Calculated properties

* r-BN in R3m, two-dimensional (2D) nanosheet, 2 layers thick: r²SCAN+rVV10 (remark: doubtful) VBM depth below vacuum 5.98 eV
* Ga4Al3BN4As4 in P3m1, Sb substituting for As (next to 3 Al and 1 Ga), 1 in 8: revPBE (remark: doubtful: it includes the strain energy of another functional's geometry) substitutional energy 1.68 eV
* SnGe in F-43m, (110) surface, 6.6 Å film, hydrogen-capped: DFT (PBE) calculated VBM–CBM gap 0.86 eV
* TiOBr in Pmmn: PBE+D3(BJ) density of states within about 0.2 eV of the Fermi energy 0.529 states/eV per atom
* Ca2SnO4 in Pbam, (010) surface, 9.7 Å film: MACE-MPA-0 (machine-learned potential) surface energy σ 1.29 J m⁻²
* Bi2O2Se in I4/mmm, (101) surface, 11.1 Å film: HSE06@PBE calculated VBM–CBM gap 2.15 eV
* Sc2SeTe2 in R3m, sheet, 1 layer: DFT-LDA (remark: doubtful) CBM depth below vacuum 4.95 eV
* SnGeS2 in Pmc21, sheet, 2 layers: rev-vdW-DF2 average nearest-neighbor distance ⟨d_NN⟩ 2.500 angstrom, thickness between the outermost atoms 8.213 angstrom, average interlayer spacing 5.426 angstrom
* ZrTi3Si3Ge in Pm: DFT (PBEsol) unit-cell parameter a 5.078 angstrom, cell parameter along the b axis 3.685 angstrom, lattice parameter c 6.639 angstrom
* (0001) dhcp Co surface, slab thickness = 4.0 Å: DFT (PBE) surface energy σ 2.05 J m⁻²; vs observed: Co (Fm-3m): mean surface energy = 1.95 J/m² (solid-vapour, near melting point)
* ordered InSe0.5S0.5 in Cm, two-dimensional (2D) nanosheet, 1 layer thick: r²SCAN+rVV10 VBM depth below vacuum 6.44 eV
* Cr3Si-type Nb3Al, Hf-for-Nb substitution (Hf(Nb)), 1 out of 24: PET-OMat-S (machine-learned potential) substitutional energy 0.06 eV
* (010) Ga3AlP2As2 surface in Cm, slab thickness = 5.9 Å: r2SCAN meta-GGA VBM depth below vacuum 5.49 eV
* CdBe4S3Se2 in R3m, neutral antisite Se on the S sublattice (Se(S)) (site 1 of 3), pure-element reservoirs, 40-atom supercell: DFT (PBEsol) E_f 0.48 eV
* (11-20) Y2Ni2SiTe surface in R3m, slab thickness = 6.4 Å: DFT-LDA calculated VBM–CBM gap 0.00 eV
* TiWO5 in Pmn21: DFT (PBEsol) volume 13.1 Å^3/atom